Computed values

Calculations on a Ru atom (bonded to 10 C) of intact adsorbed RuCp2 on bare monoclinic HfO2(001) (coverage 0.95 per nm²) with r2SCAN+rVV10 (remark: the surface is metastable, as it has a lower form; a bond of the surface opens) yield a minimum bond distance r_min(Ru–C) of 2.15 Å, a longest Ru–C bond length of 2.19 Å and a vertical distance above the highest heavy atom of the adsorbate-free surface of 3.6 Å.